Relaxed structures from a DFT study of SiH3(NMe2) adsorbed on GaAs(110), with one OH on each top Ga and one H on each top As

They can include metastable forms and reference structures, such as a clean host or a free molecule. Learned potentials proposed many of the starting structures, and made any amorphous part.

A slab (As30C2Ga30H33NO12Si), relaxed in r2SCAN+rVV10 with the first 42 atoms held:
109
Lattice="11.9803 0 0 0 11.2952 0 0 0 33" pbc="T T F"
H 0.693 4.458 5.005
H 4.683 4.457 5.003
H 8.671 4.458 5
H 0.688 10.106 5.002
H 4.677 10.106 5
H 8.676 10.107 5.001
O 3.862 4.509 5.504
O 7.853 4.507 5.505
O 11.853 4.505 5.507
O 3.858 10.156 5.505
O 7.857 10.155 5.505
O 11.848 10.156 5.504
H 2.028 2.266 5.864
H 6.022 2.264 5.863
H 10.014 2.266 5.864
H 2.027 7.912 5.863
H 6.022 7.912 5.863
H 10.016 7.911 5.863
Ga 0.007 5.607 6.942
Ga 4 5.609 6.94
Ga 7.993 5.608 6.941
Ga 0.006 11.257 6.94
Ga 3.999 11.257 6.94
Ga 7.994 11.256 6.94
As 2.003 1.36 7.065
As 5.997 1.359 7.064
As 9.991 1.36 7.066
As 2.004 7.007 7.065
As 5.997 7.007 7.065
As 9.991 7.006 7.065
Ga 1.995 2.848 9.015
Ga 5.989 2.847 9.014
Ga 9.982 2.848 9.015
As 0 4.254 8.992
As 3.993 4.253 8.988
As 7.986 4.253 8.988
Ga 1.995 8.495 9.015
Ga 5.989 8.495 9.014
Ga 9.983 8.493 9.014
As -0.001 9.901 8.988
As 3.993 9.901 8.988
As 7.987 9.9 8.988
Ga 0.014 0.005 10.995
Ga 7.997 0.035 10.971
As 2.018 1.415 10.973
As 5.969 1.405 10.987
As 9.998 1.425 10.989
Ga 3.997 5.642 11.009
Ga 7.968 5.633 11.008
Ga 0.004 5.659 10.992
As 9.97 7.039 10.983
As 2.009 7.063 11.008
As 5.981 7.068 10.984
Ga 3.981 11.24 11.038
Ga 5.889 8.676 12.82
Ga 2.012 2.835 12.946
Ga 9.98 8.48 12.939
As 7.993 9.903 12.934
Ga 5.962 2.781 12.999
Ga 9.982 2.828 12.984
As 0.005 4.231 12.982
As 7.966 4.217 13.031
Ga 2.12 8.547 12.955
As 0.02 9.833 12.951
As 4.012 4.256 13.069
As 3.974 10.102 13.175
As 6.056 7.233 14.754
As 9.947 1.283 14.893
As 1.832 1.455 14.941
As 2.045 6.992 14.937
As 10.036 7 14.909
As 5.952 1.347 15.023
Ga 0.045 5.562 15.014
Ga 7.953 5.735 14.96
Ga 4.157 5.769 15.023
Ga 7.928 11.178 15.011
Ga 11.964 11.173 14.971
H 1.236 2.51 15.841
H 3.797 9.647 15.938
H 6.485 2.392 15.978
H 6.084 8.071 16.006
Ga 3.819 0.672 16.132
H 10.022 2.166 16.114
H 10.034 7.907 16.11
H 2.015 7.877 16.159
H 3.286 3.328 16.325
O 11.967 4.409 16.428
O 7.429 4.963 16.547
O 7.936 10.102 16.472
O 11.945 10.149 16.476
O 4.725 5.06 16.711
O 3.582 10.244 16.662
H 5.717 5.102 16.766
H 0.867 10.01 16.787
H 8.811 10.055 16.872
H 8.027 4.329 16.951
H 0.175 4.843 17.265
Si 4.175 3.477 17.514
H 5.61 3.196 17.773
N 3.789 1.599 17.909
H 1.714 2.017 17.929
H 5.77 0.987 18.328
H 2.142 0.397 18.526
C 2.446 1.448 18.503
H 3.47 4.049 18.69
C 4.783 0.957 18.791
H 4.516 11.208 18.966
H 2.453 1.837 19.526
H 4.832 1.486 19.748

A slab (As30C2Ga30H33NO12Si), relaxed in r2SCAN+rVV10 with the first 42 atoms held:
109
Lattice="11.9803 0 0 0 11.2952 0 0 0 33" pbc="T T F"
H 0.693 4.458 5.005
H 4.683 4.457 5.003
H 8.671 4.458 5
H 0.688 10.106 5.002
H 4.677 10.106 5
H 8.676 10.107 5.001
O 3.862 4.509 5.504
O 7.853 4.507 5.505
O 11.853 4.505 5.507
O 3.858 10.156 5.505
O 7.857 10.155 5.505
O 11.848 10.156 5.504
H 2.028 2.266 5.864
H 6.022 2.264 5.863
H 10.014 2.266 5.864
H 2.027 7.912 5.863
H 6.022 7.912 5.863
H 10.016 7.911 5.863
Ga 0.007 5.607 6.942
Ga 4 5.609 6.94
Ga 7.993 5.608 6.941
Ga 0.006 11.257 6.94
Ga 3.999 11.257 6.94
Ga 7.994 11.256 6.94
As 2.003 1.36 7.065
As 5.997 1.359 7.064
As 9.991 1.36 7.066
As 2.004 7.007 7.065
As 5.997 7.007 7.065
As 9.991 7.006 7.065
Ga 1.995 2.848 9.015
Ga 5.989 2.847 9.014
Ga 9.982 2.848 9.015
As 0 4.254 8.992
As 3.993 4.253 8.988
As 7.986 4.253 8.988
Ga 1.995 8.495 9.015
Ga 5.989 8.495 9.014
Ga 9.983 8.493 9.014
As -0.001 9.901 8.988
As 3.993 9.901 8.988
As 7.987 9.9 8.988
Ga 0.013 0.002 10.996
Ga 7.997 0.035 10.973
As 2.014 1.413 10.979
As 5.967 1.404 10.982
As 9.999 1.425 10.986
Ga 0.014 5.65 11
Ga 3.988 5.638 11.012
Ga 7.971 5.648 10.995
As 9.978 7.038 10.983
As 2.008 7.066 11.007
As 5.975 7.069 10.985
Ga 3.977 11.241 11.036
Ga 5.885 8.684 12.818
Ga 9.975 8.477 12.941
As 7.992 9.909 12.943
Ga 2.013 2.785 12.988
Ga 5.972 2.809 12.97
Ga 9.986 2.848 12.966
As 0.023 4.222 12.998
As 7.972 4.234 13.007
Ga 2.118 8.545 12.957
As 0.016 9.827 12.952
As 3.995 4.244 13.071
As 3.97 10.105 13.174
As 6.044 7.211 14.735
As 9.955 1.317 14.869
Ga 7.954 5.728 14.948
As 2.038 7.009 14.948
As 10.028 6.997 14.912
As 1.863 1.349 14.979
As 5.993 1.429 15.008
Ga 0.048 5.567 15.026
Ga 4.135 5.76 15.02
Ga 11.919 11.14 14.985
Ga 7.937 11.227 14.997
H 1.287 2.41 15.886
H 6.544 2.488 15.935
H 4.01 9.65 15.904
H 6.033 8.025 16.004
Ga 3.915 0.659 16.144
H 10.021 2.193 16.096
H 9.982 7.906 16.109
H 1.998 7.912 16.157
H 3.29 3.299 16.333
O 0 4.408 16.434
O 7.423 4.957 16.534
O 11.851 10.093 16.467
O 8.143 10.199 16.486
O 4.709 5.054 16.709
O 4.112 10.228 16.668
H 5.699 5.102 16.763
H 10.965 10.102 16.847
H 7.297 9.967 16.884
H 8.046 4.372 16.974
H 0.209 4.837 17.27
Si 4.178 3.465 17.52
H 5.617 3.21 17.779
N 3.83 1.582 17.922
H 1.75 1.976 17.941
H 5.82 1.032 18.371
H 2.186 0.341 18.482
C 2.482 1.394 18.5
H 3.464 4.031 18.694
C 4.828 0.972 18.82
H 4.587 11.218 18.999
H 2.479 1.749 19.535
H 4.849 1.509 19.775

A slab (As30C2Ga30H33NO12Si), relaxed in r2SCAN+rVV10 with the first 42 atoms held:
109
Lattice="11.9803 0 0 0 11.2952 0 0 0 33" pbc="T T F"
H 0.693 4.458 5.005
H 4.683 4.457 5.003
H 8.671 4.458 5
H 0.688 10.106 5.002
H 4.677 10.106 5
H 8.676 10.107 5.001
O 3.862 4.509 5.504
O 7.853 4.507 5.505
O 11.853 4.505 5.507
O 3.858 10.156 5.505
O 7.857 10.155 5.505
O 11.848 10.156 5.504
H 2.028 2.266 5.864
H 6.022 2.264 5.863
H 10.014 2.266 5.864
H 2.027 7.912 5.863
H 6.022 7.912 5.863
H 10.016 7.911 5.863
Ga 0.007 5.607 6.942
Ga 4 5.609 6.94
Ga 7.993 5.608 6.941
Ga 0.006 11.257 6.94
Ga 3.999 11.257 6.94
Ga 7.994 11.256 6.94
As 2.003 1.36 7.065
As 5.997 1.359 7.064
As 9.991 1.36 7.066
As 2.004 7.007 7.065
As 5.997 7.007 7.065
As 9.991 7.006 7.065
Ga 1.995 2.848 9.015
Ga 5.989 2.847 9.014
Ga 9.982 2.848 9.015
As 0 4.254 8.992
As 3.993 4.253 8.988
As 7.986 4.253 8.988
Ga 1.995 8.495 9.015
Ga 5.989 8.495 9.014
Ga 9.983 8.493 9.014
As -0.001 9.901 8.988
As 3.993 9.901 8.988
As 7.987 9.9 8.988
Ga 0.001 0.007 10.988
Ga 7.981 0.001 10.994
As 1.998 1.413 10.991
As 5.989 1.417 10.991
As 9.98 1.417 10.996
Ga 0 5.648 11
Ga 7.987 5.649 10.996
Ga 3.989 5.657 10.98
As 1.993 7.068 10.996
As 5.99 7.063 10.993
As 9.983 7.066 10.993
Ga 3.995 11.29 10.999
Ga 1.995 2.838 12.973
Ga 9.98 2.848 12.976
Ga 5.988 2.855 12.963
As 3.987 4.247 12.963
As 0.001 4.252 13.009
As 7.988 4.259 13.008
Ga 1.995 8.492 12.982
Ga 5.99 8.471 12.988
Ga 9.984 8.523 12.951
As 0.007 9.911 12.992
As 3.999 9.891 13.007
As 7.974 9.904 13.003
As 2.006 1.351 14.929
As 5.987 1.386 14.917
As 9.982 1.355 14.925
As 2.008 6.995 14.927
As 5.982 6.966 14.939
As 9.988 7.051 14.893
Ga 3.982 5.542 15.027
Ga 11.961 5.635 15.045
Ga 0 11.257 15.046
Ga 4.011 11.259 15.049
Ga 7.969 11.27 15.049
Ga 8.018 5.622 15.058
H 2.051 2.266 16.123
H 5.985 2.299 16.113
H 10.006 2.26 16.127
H 2.038 7.901 16.13
H 5.991 7.897 16.121
H 10.025 7.946 16.102
O 3.853 4.289 16.313
O 8.084 4.578 16.543
O 11.699 4.592 16.511
O 3.945 10.176 16.505
O 7.786 10.195 16.502
O 11.831 10.159 16.485
H 0.545 4.32 16.924
H 8.995 4.497 16.852
H 4.805 10.121 16.936
H 0.676 10.081 16.974
H 8.62 10.06 16.964
H 4.252 4.564 17.172
H 6.487 6.006 18.092
H 6.465 3.656 18.316
H 5.072 6.981 18.55
C 5.688 6.123 18.829
N 4.875 4.909 18.857
H 5.063 2.821 19.015
H 2.603 6.155 19.013
C 5.688 3.713 19.084
H 2.607 3.735 19.353
Si 3.319 5.007 19.619
H 6.155 6.336 19.801
H 6.177 3.721 20.067
H 3.387 5.217 21.094

A slab (As30C2Ga30H33NO12Si), relaxed in r2SCAN+rVV10 with the first 42 atoms held:
109
Lattice="11.9803 0 0 0 11.2952 0 0 0 33" pbc="T T F"
H 0.693 4.458 5.005
H 4.683 4.457 5.003
H 8.671 4.458 5
H 0.688 10.106 5.002
H 4.677 10.106 5
H 8.676 10.107 5.001
O 3.862 4.509 5.504
O 7.853 4.507 5.505
O 11.853 4.505 5.507
O 3.858 10.156 5.505
O 7.857 10.155 5.505
O 11.848 10.156 5.504
H 2.028 2.266 5.864
H 6.022 2.264 5.863
H 10.014 2.266 5.864
H 2.027 7.912 5.863
H 6.022 7.912 5.863
H 10.016 7.911 5.863
Ga 0.007 5.607 6.942
Ga 4 5.609 6.94
Ga 7.993 5.608 6.941
Ga 0.006 11.257 6.94
Ga 3.999 11.257 6.94
Ga 7.994 11.256 6.94
As 2.003 1.36 7.065
As 5.997 1.359 7.064
As 9.991 1.36 7.066
As 2.004 7.007 7.065
As 5.997 7.007 7.065
As 9.991 7.006 7.065
Ga 1.995 2.848 9.015
Ga 5.989 2.847 9.014
Ga 9.982 2.848 9.015
As 0 4.254 8.992
As 3.993 4.253 8.988
As 7.986 4.253 8.988
Ga 1.995 8.495 9.015
Ga 5.989 8.495 9.014
Ga 9.983 8.493 9.014
As -0.001 9.901 8.988
As 3.993 9.901 8.988
As 7.987 9.9 8.988
Ga 7.985 0.012 10.988
As 2.013 1.384 10.971
As 5.965 1.387 10.965
As 9.986 1.408 10.992
Ga 0.009 5.65 11.005
Ga 3.978 5.682 10.96
Ga 7.986 5.673 10.983
As 1.994 7.089 11.014
As 5.979 7.085 11.004
As 9.989 7.067 10.996
Ga 0.005 11.29 10.998
Ga 3.983 11.207 11.062
Ga 2.016 2.803 12.937
Ga 5.971 2.903 12.853
As 3.968 4.265 12.947
Ga 5.865 8.602 12.935
Ga 9.97 2.806 12.988
As 0.001 4.201 12.995
As 7.998 4.259 12.978
Ga 9.984 8.498 12.973
Ga 2.122 8.55 12.99
As 0.031 9.857 12.984
As 7.963 9.883 12.979
As 3.985 10.102 13.224
As 5.965 7.05 14.841
As 9.978 1.27 14.934
As 6.096 1.654 14.933
As 2.028 6.965 14.922
As 9.993 6.982 14.911
As 1.94 1.453 15.017
Ga 0.022 5.567 15.011
Ga 4.037 5.567 15.016
Ga 7.938 5.646 15.005
Ga 0.035 11.171 15.026
Ga 7.867 11.279 14.972
H 6.62 2.709 15.878
Ga 4.089 0.834 15.972
H 1.465 2.536 15.96
H 10.007 2.181 16.137
H 5.949 7.869 16.105
H 10.04 7.881 16.122
H 2.023 7.826 16.16
O 4.24 4.429 16.435
O 11.902 4.412 16.425
O 11.928 10.044 16.446
O 7.667 4.656 16.522
O 7.313 10.352 16.466
H 5.402 10.192 16.574
O 4.442 10.386 16.632
H 5.146 4.523 16.76
H 7.921 9.673 16.774
H 8.491 4.35 16.913
H 0.682 10.149 17.059
H 0.236 4.81 17.243
N 4.015 1.172 17.97
H 3.075 3.053 18.047
H 2.501 10.128 18.011
H 6.13 1.019 18.082
H 1.973 1.661 18.201
H 5.491 2.679 18.176
C 5.326 1.643 18.479
C 2.95 2.058 18.48
Si 3.801 10.676 18.493
H 4.923 9.776 18.875
H 5.336 1.586 19.572
H 3.002 2.112 19.57
H 3.382 11.097 19.892
